Relaxed structures from a DFT study of the gas-phase protolysis WBr5 + PH3 → W(PH2)Br4 + HBr

They can include metastable forms and fragments. Learned potentials proposed many of the starting structures.

A free molecule (4 Br, 2 H, 1 P and 1 W atoms, doublet), relaxed in ωB97X-D3(BJ):
8
pbc="F F F"
W 0.373 -0.55 -0.482
Br 0.364 -2.868 -0.04
Br 2.294 0.123 0.85
Br -1.716 -0.349 -1.714
Br 1.533 0.239 -2.441
P -0.812 0.577 1.163
H -0.1 1.521 1.92
H -1.936 1.306 0.742

The reactants' complex (5 Br, 3 H, 1 P and 1 W atoms, doublet), relaxed in ωB97X-D3(BJ):
10
pbc="F F F"
W 0.422 -0.296 -1.023
Br 1.657 -0.855 -2.97
Br 0.469 -2.461 0.142
Br -1.896 -0.805 -1.593
Br -0.134 2.051 -1.478
Br 2.352 0.465 0.333
P -0.551 0.355 1.233
H -0.009 -0.329 2.33
H -0.376 1.699 1.596
H -1.933 0.177 1.429
